Computed values

crystal & space group & case & theory & remark & substitution energy E$_{sub}$ [eV] \\
\hline
cubic VMnRuZn & F-43m & $\mathrm{Pd_{Ru}}$, 1 in every 8 substituted & DFT-r2SCAN & doubtful & -0.16 \\